PBEsol run on Fe2CoPdNi2 [C2/m, monoclinic], (100) surface, 11.3 Å film finished: net magnetic moment μ = 1.49 μB/atom
r²SCAN run on Ga3Al4N7 [C2/m, monoclinic], neutral vacant Al site (site 1 of 2), 42-atom cell finished: mean outward relaxation of the nearest neighbours around the defect = 0.149 Å, largest host-atom relaxation distance = 0.171 Å
r²SCAN run on Hf3Si2 [P4/mbm, tetragonal], Na substitutional on Hf (6-fold site), 1 in 18 finished: unit-cell edge length a = 6.993 Å, c = 3.691 Å, average distance from the dopant site to its 6 nearest neighbors = 2.833 Å, ΔV/V (per-atom volumes) = 0.940 %
SevenNet-0 (machine-learned potential) run on Pd3TeSe3 [Cm, monoclinic] finished: formation energy per atom = -0.34 eV/atom
rVV10 run on InSbSSe2 [P3m1, trigonal], nanosheet, 3 layers finished: cleavage energy Ecl = 0.43 J m⁻²
N12 run on AuSi7C8 [Cm, monoclinic], close pair finished: computed largest energy gap near the Fermi level = 0.669 eV, computed occupied-unoccupied gap = 0.000 eV
optPBE-vdW run on ordered CsK0.5Rb0.5TeSe2 [Cm, monoclinic] finished: ΔH_mix relative to Cs2KRbTe6 (Cm) and Cs2KRbSe6 (Cm) = -49.89 meV/atom
HSE06 run on Cd3Zn2S2Te3 [R3m], (11-20) surface, 4.3 Å film finished: average distance from each atom to its closest neighbor = 2.503 Å, separation of the film's two opposite outermost atomic planes = 3.134 Å, minimum distance between any two atoms = 2.262 Å
HSE06 run on Hf2Nb2CN2 [Imm2, orthorhombic], (100) surface, 6.6 Å film finished: computed band gap Eg = 0.00 eV
PBEsol run on rhombohedral ScCuO2, (11-20) surface, 9.6 Å film finished: EA = 2.02 eV
PBEsol run on Cd4ZnS4Te [I-4m2], As substituting for S (next to 4 Cd), 1 in 12 finished: energy of substitution = 1.99 eV
HSE06 run on Fe4Co3PtNi2 [Amm2, orthorhombic], (010) surface, 3.6 Å film finished: net magnetic moment μ = 2.11 μB/atom
r2SCANh run on Ga3Al4P4As3 [R3m, rhombohedral] finished: computed largest energy gap near the Fermi level = 2.030 eV, computed occupied-unoccupied gap = 2.030 eV
HSE06 run on K2SrZn2S4 [C2/m] finished: computed min. direct gap = 3.259 eV
TM run on Sr2FeO3 [Immm] finished: net magnetic moment μ = 0.48 μB/atom
PBEsol run on KVH2Cl2 [P4/mmm, tetragonal] finished: unit-cell edge length a = 3.619 Å, c = 8.065 Å, crystallographic density Dx = 2.562 g/cm³, average distance from each atom to its closest neighbor = 2.186 Å, avg. distance from H to its 2 NNs = 1.809 Å